We ran HSE06 hybrid DFT on scandium aluminum indium nitride (ScAlIn₂N₄) (P2/m) (biaxial ε∥ = -2%, (001) plane) and found that its theoretical E_gap is 2.04 eV.
We ran DFT (PBEsol) on Sb₃N₅ (Cmcm) (-1.2% [001] uniaxial strain) and found that its a is 4.035 Å, its lattice parameter b is 10.58 Å, its cell parameter along the c axis is 10.24 Å, its mass density is 6.611 g/cm³, its mean distance to the closest neighbouring atom is 2.058 Å and its minimum first-shell distance around N is 2.001 Å.